Task: estimate the r2SCAN on r2SCAN+rVV10 geometries result for an N atom (bonded to 2 C and Ti) of intact adsorbed Ti(NMe2)4 on Ir(111) (clean surface) (surface coverage 0.98 nm⁻²) (remark: the hole is probably overscreened in this small cell; a charge-transfer final state, so the main line may lie higher).
Answer: QTAIM charge of N in the presence of the core hole, including the hole's charge -1.17 e and ΔN_Bader of the adsorbate (core-hole state minus ground state, overestimates charge transfer) 0.75